DFT results

compound, space group, theory, result
MgNi2Ga, Fm-3m, r²SCAN, plasma frequency 6.67 eV; rms Fermi velocity 6.17 ×10⁵ m/s; resistivity times mean free path 7.10 ×10⁻¹⁶ Ω m²
IrNiFe6, Cmmm, r²SCAN, plasma frequency 4.85 eV; rms Fermi velocity 4.86 ×10⁵ m/s; resistivity times mean free path 14.3 ×10⁻¹⁶ Ω m²; lowest plasma frequency 4.54 eV; highest plasma frequency 5.18 eV; resistivity times mean free path along best axis 11.5 ×10⁻¹⁶ Ω m²